Within r2SCAN, the (11-22) surface of BaNb2O6 (P-31m) is found to have a specific surface energy of 0.6 J m⁻².
Within r²SCAN+rVV10, a (110)-oriented surface of AlBeCdCuTe4 (I-4) is found to have a specific surface energy of 0.5 J m⁻².
A (101)-oriented surface of GaMgCuSe3 (Cc) was studied in r²SCAN+rVV10, where its specific surface energy equals 0.6 J m⁻².
The (100) surface of Sr2Si3O8 (P21/c) was studied in r2SCAN, where its specific surface energy equals 0.9 J m⁻².
A (01-12)-oriented surface of VTiO3 (R-3) was studied in r2SCAN, where its specific surface energy equals 1.4 J m⁻².
A (100)-oriented surface of ordered Sn0.25Ge0.75O2 (P-42_1m) was studied in r2SCAN, where its specific surface energy equals 1.1 J m⁻².
Within r2SCAN, the (112) surface of Pt3Ge (I4/mcm) is found to have a specific surface energy of 1.5 J m⁻².
Within r2SCAN, a (113)-oriented surface of Ga16Zn5Si3As24 (P2) is found to have a specific surface energy of 0.7 J m⁻².